Computed values

r2SCAN with HSE06 band edges predicts that a tungsten interstitial in tetragonal ordered In0.5Al0.5P (space group P-4m2) (in the growth that favours it most, with chemical potentials relative to the elements of -0.09 eV for W) (remark: a lower state may be missing; the defect may not keep this charge in a larger cell; an unsure finite-size correction; not checked against measurements) has a defect formation energy of the +5 charge state for EF at the valence band edge of 3.13 eV.
DD-PBE0 predicts that an additional H2O unit in noncrystalline Ga2O3 (present as the molecule or as two hydroxyl species) (at a site beside a void where it rests at charge 0 as two hydroxyls, with O bonded to Ga at 1.89 Å, Ga at 2.10 Å, and O bonded to Ga at 1.87 Å, Ga at 1.90 Å, Fermi level at the conduction band minimum, against water vapour) (remark: a learned potential made the glass; not checked against measurements, and a related check on crystals missed; without dispersion; one site in one model; includes a lasting rearrangement of the glass) has an E_f (q = 0) of -0.89 eV.
r2SCAN on HSE06 geometries gives a defect pair of a nitrogen dopant on an oxygen site and a nitrogen dopant on an oxygen site in rutile SnO2 (charge +2, spin 1, about C1 symmetry, nucleus: N with 1 N at 1.28 Å and 3 Sn at 2.24 to 2.41 Å, part of the defect, 1.28 Å from the atom with the most spin) a quadrupolar coupling constant CQ for nitrogen-14 of 1.29 MHz and a Voronoi spin population of the atom of 0.739 electrons.
ωB97M-V//ωB97X-D3(BJ) predicts that the protolytic elimination of HI from Ti(CH3O)I3 + CH3OH to form Ti(CH3O)2I2 in the gas phase has an Eckart-barrier tunneling enhancement factor at the highest saddle point at 100 °C of 1.3, an Eckart-barrier tunneling enhancement factor at the highest saddle point at 200 °C of 1.2, an Eckart-barrier tunneling enhancement factor at the highest saddle point at 300 °C of 1.1 and an Eckart-barrier tunneling enhancement factor at the highest saddle point at 400 °C of 1.1.
LC-ωPBE-D3(BJ)/SMD//B3LYP-D4 gives the aqueous-phase reaction between Si(CH3)2(CH2Cl)(OSiH3) and H2O forming Si(OH)(CH3)2(CH2Cl) and SiH3(OH) (undissociated molecules at 1 mol/L in pure water, no explicit solvent) (remark: checked against only a few measurements) a Gibbs free energy of reaction at 25 °C of 10.4 kJ/mol.
r2SCAN+rVV10 predicts that the band of the O-H stretch of hydrogen-bonded OH bonded to Hf and Si (one mode per cell) at the reacting site before the step O-HfBr3* + H2O → O-HfBr2(OH)* + HBr (earlier: HfBr4 binds at O-H and loses Br as HBr) on hydroxylated (101) face of α-cristobalite SiO2 with 4.9 OH nm⁻² present as single silanols (1.6 nm² cell) (remark: not checked against measurements) has an IR intensity per cell with the field normal to the surface of 0.7 km/mol.
DFT-HSE06 gives a defect pair of an aluminum vacancy and a hafnium dopant on an aluminum site in theta-Al2O3 (charge -1, spin 1/2, on the Al site with 4 O at a mean 1.77 Å and the Al site with 6 O at a mean 1.93 Å, about Cs symmetry, nucleus: Al with 6 O at 1.80 to 2.08 Å, part of the defect, 6.32 Å from the atom with the most spin) (remark: the isotropic part lacks core polarization) a ²⁷Al isotropic hyperfine coupling constant of -0.04 MHz and an axial part b of the aluminum-27 hyperfine interaction (A∥ = A_iso + 2b) of 0.07 MHz.
DFT-PBEsol gives a foreign In atom on the (111) crystal face of cubic Co (space group Fm-3m) (unreconstructed, with the B step (close-packed, with a triangular microfacet), on the vicinal (332) surface with terraces 11.3 Å wide, one In per 7.3 Å of step, with In as an adatom on the terrace, in an hcp hollow) an In magnetic moment of 0.1 μB.
r2SCAN on HSE06 geometries predicts that a defect pair of a tantalum dopant on a hafnium site and an aluminum dopant on a zirconium site in ordered Hf0.5Zr0.5O2 (space group Pc) (polar orthorhombic phase, Hf and Zr in alternate (001) planes, charge -1, spin 1/2, about C1 symmetry, nucleus: O with 2 Zr at 2.10 to 2.22 Å, 1 Ta at 2.16 Å and 1 Hf at 2.25 Å, 2.16 Å from the atom with the most spin) has a nuclear quadrupole coupling constant of ¹⁷O of -1.93 MHz and a Voronoi spin population of the atom of 0.040 electrons.
r2SCAN+rVV10 predicts that a free-standing (001) film of 6 cation layers cut from polar orthorhombic (Pca21) ZrO2 (polar axis c, with 1 HF taken up on each face per 27 Å² cell, faces named by its polarization as cut) (remark: not checked against measurements; the film left that phase as it relaxed, and what it became depends on the search; rough, as the bare film leaves this phase) has an average adsorption energy E_ads per HF molecule, referenced to the clean slab (negative if favourable) of -2.470 eV.
rev-vdW-DF2 predicts that CHC(O)CHCO adsorbed on the Rh(100) surface (remark: this method missed its lab check) has an E_f [CH4(g)/H2O(g)/H2(g) reference] of 4.38 eV.
rev-vdW-DF2 with HSE06 band edges gives a manganese dopant on an aluminum site in monoclinic ordered Ga0.125Al0.875N (space group Cm) (an ordered alloy, on the 4b site with 4 N neighbours at a mean 1.89 Å, with the pure elements as reservoirs) (remark: not checked against measurements) an E_form (EF at midgap) of 3.59 eV and a preferred defect charge q with the electron chemical potential at mid-gap of 0.00 e.